First-principles data

Crystal & System & Theory & Remark & Result \\
\hline
amorphous HfO$_2$ surface with an OH density of 6.7 nm⁻² & reaction O-[C5H13O2Si]* + Hf(NMe2)4 → O-Hf(NMe2)3* + [C5H13O2Si]NMe2* (Hf(NMe2)4 = tetrakis(dimethylamido)hafnium) at a full inhibitor layer of trimethoxy(propyl)silane (bound by Si(nPr)(OMe)3 + H* → SiC5H13O2* + CH4O; 2.5 per nm²), A = 1.19 nm² per cell & HSE06-D3(BJ)//r²SCAN+rVV10 & not checked against measurements; from a constrained structure, not a true saddle; one patch of a glass that a learned potential made & E$_{TS}$ relative to the separated reactants 2.93 eV; activation barrier relative to the adsorbed state 3.63 eV \\
a-Si$_3$N$_4$ surface bearing 4.3 NH$_2$ groups and 4.3 NH groups per nm² & reaction [C2H3O2]* + Ti(NMe2)4 → NMe2* + [C2H3O2]Ti(NMe2)3 (Ti(NMe2)4 = tetrakis(dimethylamido)titanium) at a full inhibitor layer of acetic acid (bound by AcOH + NH2* → C2H3O2* + NH3; 4.3 per nm²), A = 1.16 nm² per cell & HSE06-D3(BJ)//r²SCAN+rVV10 & not checked against measurements; its edge-sharing tetrahedra may be unusually reactive; one patch of a glass that a learned potential made; the slab has a lower form & E$_{TS}$ relative to the separated reactants 2.20 eV; activation barrier relative to the adsorbed state 3.04 eV; reaction energy from the separated reactants to the adsorbed products 0.61 eV; overall reaction energy, separated reactants to separated products -0.36 eV \\
amorphous SiO$_2$ surface with an OH density of 4.1 nm⁻² & reaction O-[C4H12NSi]* + MoOCl4 → O-MoCl4(O[C4H12NSi])* at a full inhibitor layer of bis(dimethylamino)dimethylsilane (bound by SiMe2(NMe2)2 + H* → SiC4H12N* + C2H7N; 2.1 per nm²), less one molecule per cell,, A = 1.45 nm² per cell & rev-vdW-DF2//r²SCAN+rVV10 & not checked against measurements; one patch of a glass that a learned potential made; the reference layer relaxed to a lower form; the slab has a lower form & E$_{TS}$ relative to the separated reactants 1.59 eV; reaction energy from the separated reactants to the adsorbed products 0.18 eV \\
clean Ru(0001) & reaction RuO4 → RuO3* + O* at a full inhibitor layer of benzotriazole (bound by benzotriazole → C6H5N3*; 1.9 per nm²), A = 1.57 nm² per cell & r²SCAN+rVV10 & not checked against measurements; from a constrained structure, not a true saddle & E$_{TS}$ relative to the separated reactants -4.88 eV; TS energy on the inhibited surface relative to that on the uninhibited surface, each at its best site 0.38 eV \\
clean W(110) & reaction Ru(EtCp)2 → C14H17Ru* + H* (by C-H scission; Ru(EtCp)2 = bis(ethylcyclopentadienyl)ruthenium) at a full inhibitor layer of ethanol (bound by EtOH → C2H5O* + ½ H2; 6.7 per nm²), A = 1.48 nm² per cell & optB88-vdW//r²SCAN+rVV10 & not checked against measurements; an unconfirmed saddle & E$_{TS}$ relative to the separated reactants 1.54 eV; activation barrier relative to the adsorbed state 2.37 eV; TS energy on the inhibited surface relative to that on the uninhibited surface, each at its best site 4.66 eV \\
amorphous Al2O3 with 7.2 OH per nm² & reaction [CH3S]* + MoCl5 → Cl* + [CH3S]MoCl4 at a full inhibitor layer of methanethiol (bound by MeSH + OH* → CH3S* + H2O; 4.5 per nm²), 1.11 nm² cell & optB88-vdW//r²SCAN+rVV10 & not checked against measurements; from a constrained structure, not a true saddle; one patch of a glass that a learned potential made; the products lie above the transition state; the slab has a lower form & E$_{TS}$ relative to the separated reactants -1.38 eV \\